SevenNet-0 (machine-learned potential) run on Pb3S2Se(010) slab in Immm, orthorhombic, 12.0 Å slab finished: surface energy = 0.11 J/m2
r2SCAN run on IrSb(11-20) slab in P6_3/mmc, hexagonal, 8.0 Å slab finished: surface energy = 1.12 J/m2
PBEsol run on Nb5Ru6Pd(001) slab in Immm, orthorhombic, 6.4 Å slab finished: surface energy = 2.81 J/m2
HSE06 run on BaAgSeF(100) slab in P4/nmm, tetragonal, 4.3 Å slab finished: surface energy = 0.50 J/m2
PBEsol run on Ti4CrAlC2(11-20) slab in P-6m2, hexagonal, 4.5 Å slab finished: surface energy = 2.53 J/m2
LDA run on Bi2S3 (bismuth sulfide) in R-3c, rhombohedral, (0001)-oriented surface, 12.4 Å slab finished: surface energy = 0.46 J/m2
LDA run on MoCr3Rh4(100) slab in I4/mmm, tetragonal, 7.5 Å slab (remark: not the ground state; doubtful: it includes the strain energy of another functional's geometry) finished: surface energy = 3.39 J/m2
vdW-DF2 run on Au5Zn2(001) slab in C2/c, monoclinic, 11.0 Å slab (remark: doubtful: it includes the strain energy of another functional's geometry) finished: surface energy = 0.80 J/m2
HSE06 run on Pt2Ni3(101) slab in I4/mmm, tetragonal, 5.3 Å slab (remark: doubtful: it includes the strain energy of another functional's geometry) finished: surface energy = 1.73 J/m2
HSE06 run on BaSrZnAl(11-20) slab in R3m, rhombohedral, 8.9 Å slab (remark: doubtful: it includes the strain energy of another functional's geometry) finished: surface energy = 0.56 J/m2
HISS run on Y4N3(11-20) slab in R-3m, rhombohedral, 8.6 Å slab (remark: doubtful: it includes the strain energy of another functional's geometry) finished: surface energy = 1.93 J/m2
PET-MAD-S 1.6 (machine-learned potential) run on FrLuS2(11-20) slab in R-3m, rhombohedral, 4.0 Å slab finished: surface energy = 0.30 J/m2
r2SCAN run on VSn2 in P6222, (0001) surface, 9.7 Å film (remark: doubtful) finished: surface energy = 0.63 J/m2
r2SCAN run on CaLaZnIn in F-43m, (110) surface, 5.3 Å film finished: surface energy = 0.76 J/m2
PBEsol run on BaScAu in P4/nmm, (100) surface, 14.5 Å film finished: surface energy = 0.80 J/m2
r2SCAN run on Ni2Cu2Al3(11-20) slab in R3m, rhombohedral, 4.0 Å slab finished: surface energy = 1.60 J/m2
r2SCAN+SOC run on Pd3Ge(010) slab in Pnma, orthorhombic, 7.8 Å slab (remark: doubtful: it includes the strain energy of another functional's geometry) finished: surface energy = 1.63 J/m2
PET-OMat-S (machine-learned potential) run on Pb6Se5Te(010) slab in C2/m, monoclinic, 19.6 Å slab finished: surface energy = 0.34 J/m2
HSE06 run on Pt2Ni8Ga in C2/m, (110) surface, 6.9 Å film (remark: doubtful: it includes the strain energy of another functional's geometry) finished: surface energy = 1.70 J/m2
optB88-vdW run on VIrCuGa(110) slab in F-43m, cubic, 18.9 Å slab (remark: doubtful: it includes the strain energy of another functional's geometry) finished: surface energy = 1.85 J/m2
HSE06 run on SrReF6(001) slab in Fm-3m, cubic, 13.0 Å slab finished: surface energy = 0.29 J/m2
optPBE-vdW run on YNi2Zn4 in P42/mnm, (001) surface, 8.0 Å film (remark: doubtful: it includes the strain energy of another functional's geometry) finished: surface energy = 1.36 J/m2
PET-OMAD-S (machine-learned potential) run on CdAs2 (cadmium diarsenide) in P2_1/c, monoclinic, (001)-oriented surface, 12.3 Å slab finished: surface energy = 0.41 J/m2
HSE06 run on LaNiRhSn2(100) slab in P4/nmm, tetragonal, 6.6 Å slab (remark: doubtful: it includes the strain energy of another functional's geometry) finished: surface energy = 1.28 J/m2